DFT results

When the titanium cobalt silicide Ti3Co2Si4 (No. 12) is calculated with r²SCAN, the NN Co–Si separation is 2.20 Å and the NN Ti–Si separation is 2.58 Å. We ran r²SCAN on Mg2Ni (I4/mcm) and found that its 400–700 nm absorption cross section per volume of a sphere in water in the small-particle limit is 15 μm²/μm³ and its 700–1350 nm absorption cross section per volume of a sphere in water in the small-particle limit is 5.6 μm²/μm³. We ran r²SCAN on the Ba-Ag-In compound Ba12Ag6In (No. 204) and found that its computed band gap Eg is 0.00 eV. We ran r2SCAN+rVV10 on the potassium americium chloride K2AmCl6 (No. 14) and found that its width of the fully spin-polarized energy window below the VBM is 0.83 eV and its absolute difference between majority- and minority-spin CBM energies is 2.25 eV. We ran r2SCAN+rVV10 on CdSe (Pm-3n) and found that its NN Cd–Se separation is 2.66 Å. When the La-Ni-Au-Sn compound LaNiAuSn2 (No. 129) is calculated with r²SCAN, the dip position in the reflection spectrum is 430 nm and the reflectance at the dip is 43 %. When NiPtC6N6 (No. 225) is calculated with r²SCAN, the E_form is 0.32 eV/atom. We ran HSE06 on the calcium gallium oxide Ca3Ga2O6 (No. 139) and found that its computed minimum vertical gap between the valence and conduction bands is 4.17 eV and its computed Eg (with SOC) is 3.30 eV.